DFT-LDA run on ruthenium finished: N(E) within ~0.2 eV of EF = 0.744 states/eV per atom, mean magnitude of the group velocity on the Fermi surface = 7.191 10⁵ m/s
TASK run on 2H-LiNbS2, at 3 GPa finished: direction-averaged hole mass mh (harmonic mean) = 0.505 m0
PET-OMAD-S (machine-learned potential) run on MgLi2In [Fm-3m] finished: arithmetic mean of the Voigt and Reuss shear moduli = 21.13 GPa, Young's modulus E in the Hill approximation = 51.94 GPa, C11 = 42.46 GPa, C12 = 26.73 GPa, C44 = 39.89 GPa, νH = 0.229
DFT (PBEsol) run on ilmenite sodium antimonate finished: arithmetic mean of the Voigt and Reuss shear moduli = 37.41 GPa, Young's modulus E in the Hill approximation = 96.80 GPa, C11 = 206.6 GPa, C12 = 93.93 GPa, C13 = 26.89 GPa